DFT results

We ran TM on Ra₂AsPH₂ (space group Pm) and found that its formation energy referenced to the R3m phases of RaAsH and RaPH is 2.577 meV atom⁻¹.